[r²SCAN+rVV10] trigonal Cs4Zr9N12 (cesium zirconium nitride) in P-3: net magnetization = 0.0 Bohr magnetons per atom
[r²SCAN+rVV10] Cu2ReBr6 in P-3: net magnetization = 0.0 Bohr magnetons per atom
[r2SCAN] rhombohedral ScAl7O12 (scandium aluminum oxide) in R3c: net magnetization = 0.0 Bohr magnetons per atom
[r2SCAN] monoclinic Ac2ScGaO6 (actinium scandium gallium oxide) in P21/c: net magnetization = 0.0 Bohr magnetons per atom
[r²SCAN+D4] orthorhombic intermetallic Au2Hg in Cmcm: net magnetization = 0.0 Bohr magnetons per atom
[r2SCAN] LiNb4O8 in P-1 (remark: the magnetic order is undecided): net magnetization = 0.1 Bohr magnetons per atom
[r²SCAN+rVV10] rhombohedral Br2 Ga2 Ge1 Se2 in R-3m: net magnetization = 0.0 Bohr magnetons per atom
[r2SCAN] tetragonal SmPt3Ge (samarium platinum germanide) in P4/nmm (remark: 4f moments left out): net magnetization = 0.0 Bohr magnetons per atom
[r2SCAN] tetragonal RuIr2O6 (ruthenium iridium oxide) in P42/mnm: net magnetization = 0.0 Bohr magnetons per atom
[PBEsol] orthorhombic intermetallic LiCaCu2Al2 in Cmmm: net magnetization = 0.0 Bohr magnetons per atom
[r²SCANh] Cu14B14PoSe13S14 in P1: net magnetization = 0.0 Bohr magnetons per atom
[r²SCAN+rVV10] Sr3Sn2Se5 in C2/m: net magnetization = 0.0 Bohr magnetons per atom
[r²SCAN+rVV10] Na5TaWSe8 in C2: net magnetization = 0.0 Bohr magnetons per atom
[HSE06] orthorhombic RuRhAs2 (ruthenium rhodium arsenide) in Pmc21: net magnetization = 0.0 Bohr magnetons per atom
[r2SCAN] Cs7Rb in Fm-3m: net magnetization = 0.0 Bohr magnetons per atom
[r2SCAN] rhombohedral Al4 As4 Mg1 S1 in R3m: net magnetization = 0.0 Bohr magnetons per atom